Computed values

ordered W₀.₅Mo₀.₅Te₂, 2D slab, in-plane εxx = εyy = +4% by PW91 (remark: doubtful: the gap is so narrow that the bands may be crossed or inverted) → calculated Eg (direct) 0.063 eV
Co₂Sr [Fd-3m], in the SrRh₂ lattice by DFT (PBEsol) → lowest optical phonon frequency at Γ (imaginary shown as negative) -74.79 cm^-1
Ge₂SbAlTe₅ [P3m1] by rev-vdW-DF2 (remark: doubtful: the gap is so narrow that the bands may be crossed or inverted) → calculated band gap 0.03 eV
Sn₈AgPd [C222] by revPBE → heat of formation -0.05 eV atom⁻¹
cubic BaTiO3 [Pm-3m] by RPBE → calculated band gap 1.72 eV [experimental value: band gap 3.41 eV (thermal gap from high-temperature equilibrium conductivity (above 600 C), conductivity minimum vs PO2)]
PbNbS₂ [P6₃/mmc] by DFT (r2SCAN) → heat of formation -1.06 eV atom⁻¹
LiRhCuBi [F-43m] by PET-OMAD-S (machine-learned potential) → lowest optical phonon frequency at Γ (imaginary shown as negative) 93.03 cm^-1
MoNb₂ZrN₄ [P2/m], +1.6% [010] uniaxial strain by DFT (PBEsol) → longest N bond length in the first coordination shell 2.277 Å, mean strain normal to the load axis -0.415 %
VGaC₂ [R3m] by LAK (remark: doubtful: it includes the strain energy of another functional's geometry) → heat of formation 0.25 eV atom⁻¹
Sn₃Ni₁₂Sb [Pmm2] by MACE-MPA-0 (machine-learned potential) → isotropic shear modulus μ (Hill approximation) 53.99 GPa, Young's modulus E in the Hill approximation 146.1 GPa, Hill-averaged Poisson ratio 0.353, longitudinal acoustic velocity (polycrystalline average) 4.995 km s⁻¹, polycrystalline shear wave velocity 2.383 km s⁻¹, ΘD (elastic) 340.2 K
MoSeTe, 2D slab by HSEsol (remark: doubtful: the step to a band edge, which was taken from another method's bands, may not hold here) → electron affinity 4.04 eV
PtPd3SiGe3 [Pm], +2% biaxial strain in the (001) plane, other dimensions held by DFT (PBE) → electronic DOS in a window of about ±0.2 eV centered on the Fermi energy 0.277 states/eV per atom, E_strained − E_unstrained 11.18 meV per atom, avg. in-plane stress (+ = tension) 5.202 GPa